Q: What does r2SCAN+SOC give for the neutral Alᵢ defect in Al₂Ta₃ZrC₂ (#156) (supercell of 32 atoms)?
A: The electronic DOS in a window of about ±0.4 eV centered on the Fermi energy is 0.284 states/eV per atom.

Q: What does LDA give for a (100) slab of SnGa₂In (#129) (thickness t = 4.9 Å)?
A: The WF is 4.5 eV.

Q: What does PET-OMat-S (machine-learned potential) give for a neutral Ni vacancy in Hf5NiSb3 (P63/mcm) (36-atom cell, from the pure elements)?
A: The formation energy E_f is 0.9 eV.

Q: What does r2SCAN give for InScYN₃ (#59)?
A: The ΔE_f is -1.3 eV/atom.